otherwise clean Si(001) surface in its 2×1 reconstruction under −1.5% in-plane strain, reaction SiH2* → SiH* + H* (decomposition of an adsorbed fragment; the group's H moves to a surface Si atom that is two bonds from its site) bridging the two atoms of one dimer (Si and Si), 2.29 nm² cell
functional: transition-state theory on HSE06-D3(BJ)//r2SCAN+rVV10
remark: r2SCAN+rVV10 missed its lab check on barriers; the path was followed in a higher electronic state
log k (base 10, s⁻¹), 400 °C: 4.6
log k (base 10, s⁻¹), 600 °C: 6.5
log k (base 10, s⁻¹), 800 °C: 7.7
log k (base 10, s⁻¹), 1000 °C: 8.6

Cl/NH-terminated β-Si3N4(0001) (6.0 Cl/nm², 6.0 NH/nm²), etch step (*N)2(*NH)SiCl + HF(g) + HF(g) → (*N)2(*NH)SiF + HCl(g) + HF(g) (HF replacing Cl, with a second HF as the proton's relay), 1.50 nm² cell
functional: transition-state theory on HSE06-D3(BJ)//r2SCAN+rVV10 with a CCSD(T) cluster correction
remark: r2SCAN+rVV10 missed its lab check on barriers
log base 10 of the per-second reaction rate constant of the adsorbed species at 25 °C: -21.7
log base 10 of the per-second reaction rate constant of the adsorbed species at 250 °C: -8.1
log base 10 of the per-second reaction rate constant of the adsorbed species at 600 °C: -0.9